DFT results

At the r2SCAN+rVV10 level, interstitial Cu in Mg2Sc7InTiTe14Se2 (R3m) shows a M_tot(host cell + one Cu atom) − M_tot(host cell) of 1 μ_B.

At the r2SCAN+rVV10 level, C16Ca4Hg2KTl (C2/m) shows a K_0 of 87 GPa.

At the DFT (r2SCAN) level, interstitial H in Ti2TaN3 (C2/m) shows a H–host binding energy for a single guest atom of -2.04 eV, a volume occupied by a single inserted H atom of 3.1 Å3 and a M_tot(host cell + one H atom) − M_tot(host cell) of 0.00 μ_B.

At the DFT (r2SCAN) level, AsGe (I4_1/a) shows a magnetic moment of 0.00 μB/atom.